{"formula": "alpha-Sn", "sg": "Fd-3m", "case": "(311) surface, 7.9 Å film, hydrogen-capped", "xc": "SCAN+rVV10", "surface energy relative to the bulk and H2 molecules [J/m²]": 0.731}
{"formula": "CaPd4Al6", "sg": "P-6m2, No. 187", "case": "neutral palladium-on-aluminum antisite (12-fold site), supercell of 33 atoms", "xc": "GGA-PBEsol", "density of states within about 0.4 eV of the Fermi level [states/eV per atom]": 0.384}
{"formula": "LuB2C2", "sg": "P4/mbm, No. 127", "xc": "PET-OMat-S (machine-learned potential)", "formation energy [eV/atom]": -0.48}
{"formula": "ZrTiAg", "case": "(101)-cut slab, ~10 Å thick, outermost Ag replaced by Au", "xc": "optB88-vdW", "density of states within about 0.2 eV of the Fermi level [states/eV per atom]": 1.222, "spin polarisation near the Fermi level [%]": 3.70, "largest spin moment on one atom [μB]": 0.688}
{"formula": "rutile IrO2", "xc": "r2SCAN+D3(BJ)", "formation energy [eV/atom]": -0.95, "experiment": "formation enthalpy = -0.837 eV/atom"}
{"formula": "HfTeSe4", "sg": "C2/m, No. 12", "case": "two-dimensional structure, 2L", "xc": "optB88-vdW", "hole mass (harmonic mean over directions) [m_e]": 0.192}
{"formula": "Sr3MnNi2O9", "sg": "P-3m1, No. 164", "xc": "PET-OMat-S (machine-learned potential)", "remark": "doubtful: the cell and its end members may not have kept one structure", "energy of mixing from SrNiO3 and SrMnO3 in the Pm-3m structure [meV/atom]": -15.49}
{"formula": "HfNi2Si2", "sg": "I4/mmm, No. 139", "case": "potassium at the hafnium position, sublattice concentration 1/5", "xc": "SG4", "substitution energy [eV]": 4.43}
{"formula": "alpha-GeTe", "sg": "R3m", "case": "Na substituting for Ge, 1 in 16", "xc": "GGA-PBEsol", "remark": "doubtful", "substitution energy [eV]": -0.95}
{"formula": "Sr4Au2N", "sg": "I4/mmm, No. 139", "xc": "GGA-PBEsol", "elastic constant C33 [GPa]": 69.60, "elastic constant C44 [GPa]": 12.81, "Poisson's ratio (Hill average)": 0.307, "longitudinal speed of sound in a polycrystal [km/s]": 3.186, "transverse speed of sound in a polycrystal [km/s]": 1.682, "elastic Debye temperature [K]": 183.2}
{"formula": "Ti2Mo2Ru", "sg": "I4/mmm", "xc": "PET-MAD-S 1.6 (machine-learned potential)", "shear modulus (Hill average) [GPa]": 82.55, "Young's modulus (Hill average) [GPa]": 212.1, "elastic constant C11 [GPa]": 321.3, "elastic constant C12 [GPa]": 82.76, "elastic constant C13 [GPa]": 93.59, "elastic constant C33 [GPa]": 297.0}
{"formula": "PdAgS4", "sg": "P2/c, No. 13", "case": "(010)-oriented surface, slab thickness = 3.9 Å", "xc": "GGA-PBEsol", "density of states within about 0.2 eV of the Fermi level [states/eV per atom]": 0.394}
{"formula": "BaYAgS2Se", "sg": "Cmcm, No. 63", "case": "antimony at the selenium position, sublattice concentration 1/6", "xc": "r²SCAN", "lattice constant a [Å]": 4.147, "lattice constant b [Å]": 14.19, "lattice constant c [Å]": 10.70, "mean distance from the doped site to its 6 nearest neighbours [Å]": 3.004, "change in volume per atom [%]": 1.849}
{"formula": "Ca2Au2AsSb", "sg": "P3m1, No. 156", "case": "(11-20)-oriented surface, slab thickness = 4.5 Å", "xc": "GGA-PBEsol", "mean distance to the nearest neighbour [Å]": 2.712, "distance between the film's outermost nuclei [Å]": 3.659, "shortest distance between two atoms [Å]": 2.602}
{"formula": "FePt2Au", "case": "(11-20)-cut slab, ~8 Å thick, outermost Au replaced by Cu", "xc": "HSE06", "calculated band gap [eV]": 0.00}
{"formula": "ordered HfAs0.5P0.5", "sg": "R-3m, No. 166", "case": "tungsten at the hafnium position, sublattice concentration 1/32", "xc": "GGA-PBEsol", "density of states within about 0.4 eV of the Fermi level [states/eV per atom]": 0.392}